Computed values

formula; space group; theory; result
K2MgZr2Se6; C2/m; r2SCAN+rVV10; "square root of the per-axis mean-square displacement (MSD) of K at 0 K 0.064 Å; square root of the per-axis mean-square displacement (MSD) of Mg at 0 K 0.064 Å; square root of the per-axis mean-square displacement (MSD) of Zr at 0 K 0.043 Å; square root of the per-axis mean-square displacement (MSD) of Se at 0 K 0.044 Å"
orthorhombic europium(II) tetraborate; Pmn2_1, no. 31; DFT (r2SCAN); "square root of the per-axis mean-square displacement (MSD) of Eu at 0 K 0.035 Å; square root of the per-axis mean-square displacement (MSD) of B at 0 K 0.048 Å; square root of the per-axis mean-square displacement (MSD) of O at 0 K 0.048 Å"
perovskite calcium hafnium sulfide; -; DFT (r2SCAN); "square root of the per-axis mean-square displacement (MSD) of Ca at 0 K 0.056 Å; square root of the per-axis mean-square displacement (MSD) of Hf at 0 K 0.033 Å; square root of the per-axis mean-square displacement (MSD) of S at 0 K 0.053 Å"
rhombohedral OPYZn; R-3m, no. 166; DFT (r2SCAN); "square root of the per-axis mean-square displacement (MSD) of Y at 0 K 0.036 Å; square root of the per-axis mean-square displacement (MSD) of Zn at 0 K 0.046 Å; square root of the per-axis mean-square displacement (MSD) of P at 0 K 0.047 Å; square root of the per-axis mean-square displacement (MSD) of O at 0 K 0.056 Å"
tetragonal zinc germanium phosphide; P-4m2, no. 115; DFT (r2SCAN); "square root of the per-axis mean-square displacement (MSD) of Zn at 0 K 0.045 Å; square root of the per-axis mean-square displacement (MSD) of Ge at 0 K 0.040 Å; square root of the per-axis mean-square displacement (MSD) of P at 0 K 0.047 Å"
cubic Ba2MnO6Te; Fm-3m, no. 225; r2SCAN+U; "square root of the per-axis mean-square displacement (MSD) of Ba at 0 K 0.035 Å; square root of the per-axis mean-square displacement (MSD) of Mn at 0 K 0.042 Å; square root of the per-axis mean-square displacement (MSD) of Te at 0 K 0.027 Å; square root of the per-axis mean-square displacement (MSD) of O at 0 K 0.060 Å"
monoclinic B2Cu2SSe3; C2, no. 5; DFT (r2SCAN); "square root of the per-axis mean-square displacement (MSD) of Cu at 0 K 0.048 Å; square root of the per-axis mean-square displacement (MSD) of B at 0 K 0.058 Å; square root of the per-axis mean-square displacement (MSD) of Se at 0 K 0.037 Å; square root of the per-axis mean-square displacement (MSD) of S at 0 K 0.045 Å"
monoclinic Ag2O7Ru2; C2/m, no. 12; DFT (r2SCAN); "square root of the per-axis mean-square displacement (MSD) of Ag at 0 K 0.046 Å; square root of the per-axis mean-square displacement (MSD) of Ru at 0 K 0.039 Å; square root of the per-axis mean-square displacement (MSD) of O at 0 K 0.070 Å"
tetragonal K3NO3; I4cm, no. 108; DFT (r2SCAN); "square root of the per-axis mean-square displacement (MSD) of K at 0 K 0.068 Å; square root of the per-axis mean-square displacement (MSD) of N at 0 K 0.083 Å; square root of the per-axis mean-square displacement (MSD) of O at 0 K 0.082 Å"
LaZn3As3; Pnma; DFT (r2SCAN); "square root of the per-axis mean-square displacement (MSD) of La at 0 K 0.039 Å; square root of the per-axis mean-square displacement (MSD) of Zn at 0 K 0.049 Å; square root of the per-axis mean-square displacement (MSD) of As at 0 K 0.042 Å"
monoclinic Mg4NiO5; C2/m, no. 12; r2SCAN+U; "square root of the per-axis mean-square displacement (MSD) of Mg at 0 K 0.047 Å; square root of the per-axis mean-square displacement (MSD) of Ni at 0 K 0.037 Å; square root of the per-axis mean-square displacement (MSD) of O at 0 K 0.051 Å"
half-Heusler FeTeTi; -; DFT (r2SCAN); "square root of the per-axis mean-square displacement (MSD) of Fe at 0 K 0.037 Å; square root of the per-axis mean-square displacement (MSD) of Ti at 0 K 0.041 Å; square root of the per-axis mean-square displacement (MSD) of Te at 0 K 0.031 Å"
trigonal BaO6PtTe; P312, no. 149; DFT (r2SCAN); "square root of the per-axis mean-square displacement (MSD) of Ba at 0 K 0.038 Å; square root of the per-axis mean-square displacement (MSD) of Pt at 0 K 0.027 Å; square root of the per-axis mean-square displacement (MSD) of Te at 0 K 0.029 Å; square root of the per-axis mean-square displacement (MSD) of O at 0 K 0.056 Å"
tetragonal AlCrNiO4; P4_122, no. 91; r2SCAN+U; "square root of the per-axis mean-square displacement (MSD) of Ni at 0 K 0.037 Å; square root of the per-axis mean-square displacement (MSD) of Al at 0 K 0.041 Å; square root of the per-axis mean-square displacement (MSD) of Cr at 0 K 0.035 Å; square root of the per-axis mean-square displacement (MSD) of O at 0 K 0.050 Å"
ZrSi2; Cmcm; DFT (r2SCAN); "square root of the per-axis mean-square displacement (MSD) of Zr at 0 K 0.032 Å; square root of the per-axis mean-square displacement (MSD) of Si at 0 K 0.048 Å"
monoclinic Bi2MgO6Pt; P2_1/c, no. 14; DFT (r2SCAN); "square root of the per-axis mean-square displacement (MSD) of Bi at 0 K 0.031 Å; square root of the per-axis mean-square displacement (MSD) of Mg at 0 K 0.050 Å; square root of the per-axis mean-square displacement (MSD) of Pt at 0 K 0.025 Å; square root of the per-axis mean-square displacement (MSD) of O at 0 K 0.056 Å"
orthorhombic AlO4VZn; Imma, no. 74; r2SCAN+U; "square root of the per-axis mean-square displacement (MSD) of Zn at 0 K 0.039 Å; square root of the per-axis mean-square displacement (MSD) of Al at 0 K 0.043 Å; square root of the per-axis mean-square displacement (MSD) of V at 0 K 0.037 Å; square root of the per-axis mean-square displacement (MSD) of O at 0 K 0.050 Å"
Tl2B2Se7; C2/c; r2SCAN+rVV10; "square root of the per-axis mean-square displacement (MSD) of Tl at 0 K 0.049 Å; square root of the per-axis mean-square displacement (MSD) of B at 0 K 0.061 Å; square root of the per-axis mean-square displacement (MSD) of Se at 0 K 0.048 Å"
orthorhombic Ag2CuS4Ta; Pmn2_1, no. 31; DFT (r2SCAN); "square root of the per-axis mean-square displacement (MSD) of Ag at 0 K 0.057 Å; square root of the per-axis mean-square displacement (MSD) of Cu at 0 K 0.057 Å; square root of the per-axis mean-square displacement (MSD) of Ta at 0 K 0.035 Å; square root of the per-axis mean-square displacement (MSD) of S at 0 K 0.055 Å"
tetragonal CoGa2Se4; I-4, no. 82; DFT (r2SCAN); "square root of the per-axis mean-square displacement (MSD) of Co at 0 K 0.046 Å; square root of the per-axis mean-square displacement (MSD) of Ga at 0 K 0.044 Å; square root of the per-axis mean-square displacement (MSD) of Se at 0 K 0.043 Å"
monoclinic ordered Zr0.5Ti0.5S2; P2/m, no. 10; r2SCAN+rVV10; "square root of the per-axis mean-square displacement (MSD) of Zr at 0 K 0.043 Å; square root of the per-axis mean-square displacement (MSD) of Ti at 0 K 0.054 Å; square root of the per-axis mean-square displacement (MSD) of S at 0 K 0.050 Å"
2H graphite (carbon); -; r2SCAN+rVV10; square root of the per-axis mean-square displacement (MSD) of C at 0 K 0.050 Å
orthorhombic CaGa4O8Sr; Imm2, no. 44; DFT (r2SCAN); "square root of the per-axis mean-square displacement (MSD) of Sr at 0 K 0.048 Å; square root of the per-axis mean-square displacement (MSD) of Ca at 0 K 0.049 Å; square root of the per-axis mean-square displacement (MSD) of Ga at 0 K 0.038 Å; square root of the per-axis mean-square displacement (MSD) of O at 0 K 0.061 Å"
NaCl-type sodium bromide; -; r2SCAN+rVV10; "square root of the per-axis mean-square displacement (MSD) of Na at 0 K 0.074 Å; square root of the per-axis mean-square displacement (MSD) of Br at 0 K 0.052 Å"